Simulation summary

monoclinic WP2, r2SCAN-optimized geometry with lattice parameters b < c < a
functional: DFT (PBEsol)
ratio λ/⟨σ⟩ of mean free path to direction-averaged conductivity (constant λ): 25.9 ×10⁻¹⁶ Ω m²

SrAu2Si2 (space group #139), structure optimized with r2SCAN
functional: DFT (PBEsol)
a-axis ρ₀λ figure of merit in the constant-mean-free-path approximation: 15.5 ×10⁻¹⁶ Ω m²
resistivity–mean free path product for transport along c, constant-λ approximation: 12.0 ×10⁻¹⁶ Ω m²
ratio λ/⟨σ⟩ of mean free path to direction-averaged conductivity (constant λ): 14.1 ×10⁻¹⁶ Ω m²

L12 Zr3Al, structure optimized with r2SCAN
functional: r2SCAN + spin-orbit coupling
ρ₀λ figure of merit in the constant-mean-free-path approximation: 14.6 ×10⁻¹⁶ Ω m²

Li2ZnGe (space group #194), structure optimized with r2SCAN
functional: DFT (PBEsol)
a-axis ρ₀λ figure of merit in the constant-mean-free-path approximation: 32.1 ×10⁻¹⁶ Ω m²
resistivity–mean free path product for transport along c, constant-λ approximation: 135 ×10⁻¹⁶ Ω m²
ratio λ/⟨σ⟩ of mean free path to direction-averaged conductivity (constant λ): 43.1 ×10⁻¹⁶ Ω m²

LaZn2 (space group #74), at the r2SCAN equilibrium geometry, lattice constants ordered a < c < b
functional: r2SCAN meta-GGA
a-axis ρ₀λ figure of merit in the constant-mean-free-path approximation: 13.9 ×10⁻¹⁶ Ω m²
(ρ₀λ)_b, constant mean free path: 12.9 ×10⁻¹⁶ Ω m²
resistivity–mean free path product for transport along c, constant-λ approximation: 15.3 ×10⁻¹⁶ Ω m²
ratio λ/⟨σ⟩ of mean free path to direction-averaged conductivity (constant λ): 14.0 ×10⁻¹⁶ Ω m²

Au2HfAl (space group #225), structure optimized with r2SCAN
functional: r2SCAN + spin-orbit coupling
remark: the lattice has imaginary phonons at 295 K in one or more functionals
ρ₀λ figure of merit in the constant-mean-free-path approximation: 13.7 ×10⁻¹⁶ Ω m²

Hf2Pd2In (space group #127)
functional: LAK
remark: not checked against measurements; the lattice has imaginary phonons at 295 K in one or more functionals
a-axis ρ₀λ figure of merit in the constant-mean-free-path approximation: 33.9 ×10⁻¹⁶ Ω m²
resistivity–mean free path product for transport along c, constant-λ approximation: 8.00 ×10⁻¹⁶ Ω m²
direction-averaged ρ₀λ product (constant mean free path approximation): 16.3 ×10⁻¹⁶ Ω m²

CaGa4 (space group I4/mmm), r2SCAN structure
functional: r2SCAN meta-GGA
a-axis ρ₀λ figure of merit in the constant-mean-free-path approximation: 16.6 ×10⁻¹⁶ Ω m²
resistivity–mean free path product for transport along c, constant-λ approximation: 52.0 ×10⁻¹⁶ Ω m²
ratio λ/⟨σ⟩ of mean free path to direction-averaged conductivity (constant λ): 21.4 ×10⁻¹⁶ Ω m²

Hf2Si (space group I4/mcm)
functional: HSE06 hybrid DFT
remark: not checked against measurements
a-axis ρ₀λ figure of merit in the constant-mean-free-path approximation: 34.8 ×10⁻¹⁶ Ω m²
resistivity–mean free path product for transport along c, constant-λ approximation: 12.3 ×10⁻¹⁶ Ω m²
direction-averaged ρ₀λ product (constant mean free path approximation): 21.6 ×10⁻¹⁶ Ω m²

NbPtSi (space group Pnma), r2SCAN structure, axes b < a < c
functional: DFT (PBEsol)
a-axis ρ₀λ figure of merit in the constant-mean-free-path approximation: 24.9 ×10⁻¹⁶ Ω m²
(ρ₀λ)_b, constant mean free path: 18.0 ×10⁻¹⁶ Ω m²
resistivity–mean free path product for transport along c, constant-λ approximation: 17.9 ×10⁻¹⁶ Ω m²
ratio λ/⟨σ⟩ of mean free path to direction-averaged conductivity (constant λ): 19.8 ×10⁻¹⁶ Ω m²

La3Pt4 (space group #148), structure optimized with r2SCAN
functional: DFT (PBEsol)
a-axis ρ₀λ figure of merit in the constant-mean-free-path approximation: 37.7 ×10⁻¹⁶ Ω m²
resistivity–mean free path product for transport along c, constant-λ approximation: 20.7 ×10⁻¹⁶ Ω m²
ratio λ/⟨σ⟩ of mean free path to direction-averaged conductivity (constant λ): 29.6 ×10⁻¹⁶ Ω m²

Lu2Pt (space group #62), r2SCAN-relaxed structure, b < a < c
functional: HSE06 hybrid DFT
a-axis ρ₀λ figure of merit in the constant-mean-free-path approximation: 40.9 ×10⁻¹⁶ Ω m²
(ρ₀λ)_b, constant mean free path: 15.4 ×10⁻¹⁶ Ω m²
resistivity–mean free path product for transport along c, constant-λ approximation: 23.6 ×10⁻¹⁶ Ω m²
ratio λ/⟨σ⟩ of mean free path to direction-averaged conductivity (constant λ): 22.8 ×10⁻¹⁶ Ω m²

CaPd2Ge2 (space group #139), structure optimized with r2SCAN
functional: DFT (PBEsol)
a-axis ρ₀λ figure of merit in the constant-mean-free-path approximation: 10.9 ×10⁻¹⁶ Ω m²
resistivity–mean free path product for transport along c, constant-λ approximation: 11.6 ×10⁻¹⁶ Ω m²
ratio λ/⟨σ⟩ of mean free path to direction-averaged conductivity (constant λ): 11.1 ×10⁻¹⁶ Ω m²

InTaSe2 (space group #187), structure optimized with r2SCAN
functional: DFT (PBEsol)
remark: the lattice has imaginary phonons at 295 K in one or more functionals
a-axis ρ₀λ figure of merit in the constant-mean-free-path approximation: 20.5 ×10⁻¹⁶ Ω m²
resistivity–mean free path product for transport along c, constant-λ approximation: 33.0 ×10⁻¹⁶ Ω m²
ratio λ/⟨σ⟩ of mean free path to direction-averaged conductivity (constant λ): 23.4 ×10⁻¹⁶ Ω m²

LaTiGe3 (space group #194), structure optimized with r2SCAN
functional: r2SCAN + spin-orbit coupling
a-axis ρ₀λ figure of merit in the constant-mean-free-path approximation: 34.7 ×10⁻¹⁶ Ω m²
resistivity–mean free path product for transport along c, constant-λ approximation: 31.9 ×10⁻¹⁶ Ω m²
ratio λ/⟨σ⟩ of mean free path to direction-averaged conductivity (constant λ): 33.7 ×10⁻¹⁶ Ω m²

Pt5AlP (space group #123), structure optimized with r2SCAN
functional: r2SCAN + spin-orbit coupling
a-axis ρ₀λ figure of merit in the constant-mean-free-path approximation: 50.5 ×10⁻¹⁶ Ω m²
resistivity–mean free path product for transport along c, constant-λ approximation: 31.5 ×10⁻¹⁶ Ω m²
ratio λ/⟨σ⟩ of mean free path to direction-averaged conductivity (constant λ): 42.0 ×10⁻¹⁶ Ω m²

Lu2Mo2C3 (space group #12), r2SCAN-optimized geometry with lattice parameters b < c < a
functional: HSE06 hybrid DFT
ratio λ/⟨σ⟩ of mean free path to direction-averaged conductivity (constant λ): 26.8 ×10⁻¹⁶ Ω m²

CaPdCd2 (space group #62), crystal structure from r2SCAN, cell edges c, a, b in order of increasing length
functional: r2SCAN + spin-orbit coupling
a-axis ρ₀λ figure of merit in the constant-mean-free-path approximation: 17.1 ×10⁻¹⁶ Ω m²
(ρ₀λ)_b, constant mean free path: 14.1 ×10⁻¹⁶ Ω m²
resistivity–mean free path product for transport along c, constant-λ approximation: 19.6 ×10⁻¹⁶ Ω m²
ratio λ/⟨σ⟩ of mean free path to direction-averaged conductivity (constant λ): 16.6 ×10⁻¹⁶ Ω m²

Ca5Au3 (space group #140), structure optimized with r2SCAN
functional: DFT (PBEsol)
a-axis ρ₀λ figure of merit in the constant-mean-free-path approximation: 22.6 ×10⁻¹⁶ Ω m²
resistivity–mean free path product for transport along c, constant-λ approximation: 27.1 ×10⁻¹⁶ Ω m²
ratio λ/⟨σ⟩ of mean free path to direction-averaged conductivity (constant λ): 24.0 ×10⁻¹⁶ Ω m²

T2-Mo5SiB2, structure optimized with r2SCAN
functional: DFT (PBEsol)
a-axis ρ₀λ figure of merit in the constant-mean-free-path approximation: 11.0 ×10⁻¹⁶ Ω m²
resistivity–mean free path product for transport along c, constant-λ approximation: 8.70 ×10⁻¹⁶ Ω m²
ratio λ/⟨σ⟩ of mean free path to direction-averaged conductivity (constant λ): 10.1 ×10⁻¹⁶ Ω m²

CaRu2Ge2 (space group I4/mmm), r2SCAN structure
functional: DFT (PBEsol)
a-axis ρ₀λ figure of merit in the constant-mean-free-path approximation: 18.0 ×10⁻¹⁶ Ω m²
resistivity–mean free path product for transport along c, constant-λ approximation: 39.0 ×10⁻¹⁶ Ω m²
ratio λ/⟨σ⟩ of mean free path to direction-averaged conductivity (constant λ): 22.0 ×10⁻¹⁶ Ω m²

L12 Al3Zr (space group #221)
functional: DFT (PBEsol)
remark: not checked against measurements
ρ₀λ figure of merit in the constant-mean-free-path approximation: 9.48 ×10⁻¹⁶ Ω m²

rock salt LuS
functional: r2SCAN meta-GGA
remark: not checked against measurements; the phonons aren't converged
ρ₀λ figure of merit in the constant-mean-free-path approximation: 9.34 ×10⁻¹⁶ Ω m²

C15 LaPt2 (space group #227), structure optimized with r2SCAN
functional: HSE06 hybrid DFT
ρ₀λ figure of merit in the constant-mean-free-path approximation: 27.3 ×10⁻¹⁶ Ω m²